DFT results

DFT (PBE) run on lithium osmium oxide (LiOsO3) (R-3c, #167), (11-20) surface, 7.6 Å thick (remark: doubtful: it includes the strain energy of another functional's geometry) finished: surface energy = 1.24 J m⁻²
MACE-MPA-0 (machine-learned potential) run on SiO2 (Cc), (010) surface, 8.8 Å film finished: surface energy = 1.67 J m⁻²; vs experimental value: SiO2 (phase not stated): mean surface energy 0.3 J/m²
PET-MAD-S 1.6 (machine-learned potential) run on beta-N4Si3(0001) surface, 5.8 Å thick finished: surface energy = 2.89 J m⁻²; vs experimental value: N4Si3 (phase not stated): mean surface energy 1.8 J/m² (clean powder surface)
PET-OMat-S (machine-learned potential) run on KInTe2 (I4/mcm), (101) surface, 11.4 Å film finished: surface energy = 0.26 J m⁻²
DFT (PBE) run on Sc4InN5 (C2/m), (100) surface, 9.2 Å film (remark: doubtful: it includes the strain energy of another functional's geometry) finished: surface energy = 3.27 J m⁻²
DFT (PBE) run on Pb2SSe(11-20) surface (R-3m, #166), 4.2 Å thick (remark: doubtful: it includes the strain energy of another functional's geometry) finished: surface energy = 0.16 J m⁻²
DFT (PBEsol) run on pyrite-type Se2Zn(110) surface, 4.4 Å thick finished: surface energy = 0.35 J m⁻²
DFT (PBEsol) run on Fe2Ni intermetallic (Cmme, #67), (110) surface, 4.6 Å thick (remark: doubtful: the cells may differ in a second way, such as a distortion that only some of them made, so their differences needn't come from the stated change) finished: surface energy = 2.76 J m⁻²
DFT-LDA run on Cs2I6Te(111) surface (Fm-3m, #225), 13.4 Å thick (remark: doubtful: it includes the strain energy of another functional's geometry) finished: surface energy = 0.10 J m⁻²
r2SCAN meta-GGA run on barium nickel germanide (Ba2Ni5Ge4) (C2/m, #12), (100) surface, 16.2 Å thick (remark: doubtful: it includes the strain energy of another functional's geometry) finished: surface energy = 1.05 J m⁻²
PET-OMat-S (machine-learned potential) run on hafnium zirconium titanium oxide (HfZrTi2O8) (I-4m2, #119), (100) surface, 3.4 Å thick finished: surface energy = 0.78 J m⁻²
PET-MAD-S 1.6 (machine-learned potential) run on zirconium titanium nitride (ZrTiN2) (P-6m2, #187), (11-20) surface, 7.6 Å thick finished: surface energy = 2.58 J m⁻²
DFT (PBE) run on mitrofanovite Pt3Te4(10-11) surface (R-3m, #166), 10.4 Å thick finished: surface energy = 0.68 J m⁻²
PET-OMat-S (machine-learned potential) run on Mn2Au5 intermetallic (C2/m, #12), (100) surface, 13.5 Å thick finished: surface energy = 1.12 J m⁻²
DFT (PBEsol) run on Ca2SeTe(11-20) surface (R3m, #160), 7.1 Å thick finished: surface energy = 0.41 J m⁻²
r2SCAN meta-GGA run on CoNiAl2 intermetallic (P2_1, #4), (001) surface, 13.7 Å thick (remark: doubtful: it includes the strain energy of another functional's geometry) finished: surface energy = 2.71 J m⁻²
SevenNet-0 (machine-learned potential) run on CrTiN2 (P4/mmm), (110) surface, 6.2 Å film finished: surface energy = 0.91 J m⁻²
DFT (PBE) run on GeTe(001) surface (Pnma, #62), 8.5 Å thick finished: surface energy = 0.15 J m⁻²
r2SCAN meta-GGA run on FeB-type SiZr(001) surface, 5.3 Å thick finished: surface energy = 2.37 J m⁻²
MACE-MPA-0 (machine-learned potential) run on hafnium zirconium carbide (Hf2ZrC3) (P-3m1, #164), (10-10) surface, 11.4 Å thick finished: surface energy = 3.60 J m⁻²
DFT (PBE) run on ZrTiSi2 (P21/m), (100) surface, 10.3 Å film (remark: doubtful: it includes the strain energy of another functional's geometry) finished: surface energy = 1.79 J m⁻²
PET-OMAD-S (machine-learned potential) run on TaMo intermetallic (Cmmm, #65), (100) surface, 9.7 Å thick finished: surface energy = 3.35 J m⁻²
optB86b-vdW run on AgCuAl (Imm2), (100) surface, 9.1 Å film (remark: doubtful: it includes the strain energy of another functional's geometry) finished: surface energy = 1.53 J m⁻²
r2SCAN meta-GGA run on Li7Sn2 intermetallic (Cmmm, #65), (110) surface, 11.9 Å thick finished: surface energy = 1.06 J m⁻²
DFT (PBE) run on nickel gallium arsenide (Ni2GaAs) (Pmn2_1, #31), (100) surface, 10.4 Å thick finished: surface energy = 1.22 J m⁻²
DFT (PBEsol) run on iron carbide (Fe2C) (Pnnm, #58), (001) surface, 5.6 Å thick finished: surface energy = 2.96 J m⁻²
DFT (PBE) run on lithium scandium telluride (LiScTe2) (R3m, #160), (11-20) surface, 4.6 Å thick (remark: doubtful: it includes the strain energy of another functional's geometry) finished: surface energy = 0.07 J m⁻²
PET-OMat-S (machine-learned potential) run on D019 Fe3Ge(0001) surface, 6.2 Å thick finished: surface energy = 1.60 J m⁻²
r2SCAN+rVV10 run on rock salt CdO(110) surface, 9.9 Å thick (remark: doubtful: it includes the strain energy of another functional's geometry) finished: surface energy = 1.70 J m⁻²; vs experimental value: CdO (Fm-3m): mean surface energy 0.5 J/m² (rough surface enthalpy from heat of dissolution of powder, heat of solution calorimetry)
EAM (force field) run on CoCuAl2 intermetallic (Cmme, #67), (110) surface, 4.2 Å thick finished: surface energy = 1.34 J m⁻²
EAM (force field) run on Mg5Pb intermetallic (P-62m, #189), (10-10) surface, 4.8 Å thick finished: surface energy = 0.46 J m⁻²
r2SCAN meta-GGA run on Ti3Ta3Ru4Cu2 intermetallic (P-3m1, #164), (10-10) surface, 3.8 Å thick (remark: doubtful: it includes the strain energy of another functional's geometry) finished: surface energy = 2.51 J m⁻²